## decomposition of adsorbed MoO(C$_{6}$H$_{6}$) to adsorbed MoO and adsorbed C$_{6}$H$_{6}$ on the Mo(321) surface
r2SCAN+rVV10//rev-vdW-DF2 results
remark: the same calculation in rev-vdW-DF2 missed its lab check; no saddle was found on the path
ΔE$_{max}$ of the proposed path vs. adsorbed reactant: 0.42 eV